DFT results

Q: What does LAK with a full core hole on r²SCAN geometries give for an O atom (neighbours Ga at 1.85 Å (which has 4 O), Ga at 1.87 Å (4 O), Zn at 1.90 Å (4 O)) in In-Ga-Zn oxide (amorphous, 1:1:2 metal atomic ratio) (quenched, defect-free, sample ID 7, 1 eV broadening applied, energy calibrant: measured ZnO peak) (remark: such values missed their lab check; a learned potential made the glass)?
A: The oxygen K-edge photoabsorption onset (defined by σ reaching 0.25 Mb) is 532.45 eV, the absorption-weighted mean photon energy ⟨E⟩ at the O K edge from 528 to 548 eV is 538.51 eV, the location of the 1st of 3 maxima in the O K-edge absorption cross-section is 535.5 eV, the position of the 2nd of 3 oxygen K-edge absorption peaks is 542.2 eV and the photon energy at the 3rd of 3 O K-edge absorption maxima is 545.8 eV.